DFT results

r2SCAN meta-GGA gives tetragonal Y2MgPt3Ga4 (space group P-4m2) an yttrium 4d density of states at the Fermi energy per eV per yttrium atom of 0.81, a platinum 5d density of states at the Fermi energy per eV per platinum atom of 0.28, a gallium 4s density of states at the Fermi energy per eV per gallium atom of 0.038 and a gallium 4p density of states at the Fermi energy per eV per gallium atom of 0.51.

r2SCAN meta-GGA predicts that tetragonal Hf4TiIn3 (space group P4/mmm) has a hafnium 5d density of states at the Fermi energy per eV per hafnium atom of 1.14, a titanium 3d density of states at the Fermi energy per eV per titanium atom of 0.96, an indium 5s density of states at the Fermi energy per eV per indium atom of 0.027 and an indium 5p density of states at the Fermi energy per eV per indium atom of 0.31.

r2SCAN meta-GGA predicts that monoclinic Ag5BrCl5 (space group C2/m) has a silver 4d density of states at the Fermi energy per eV per silver atom of 0.36, a bromine 4p density of states at the Fermi energy per eV per bromine atom of 0.50 and a chlorine 3p density of states at the Fermi energy per eV per chlorine atom of 0.34.

r2SCAN+rVV10 predicts that TiTe2 (space group P63mc) has a titanium 3d density of states at the Fermi energy per eV per titanium atom of 1.00, a tellurium 5s density of states at the Fermi energy per eV per tellurium atom of 0.007 and a tellurium 5p density of states at the Fermi energy per eV per tellurium atom of 0.14.